First-principles data

| Compound | Space group | Case | Functional | Remark | Net spin on the atom (in its Voronoi cell) [electrons] |
|---|---|---|---|---|---|
| diamond cubic Si | Fd-3m | Zn on Si's site next to interstitial Cu, charge +1, spin 1, about C3v symmetry, nucleus: Si with 3 Si at 2.35 Å, 1 Zn at 2.55 Å and 1 Cu at 2.58 Å, with the most spin, mean of 3 alike | DD-PBE0 on HSE06 geometries | the ground state is unsure; probably depends on the cell's size | 0.168 |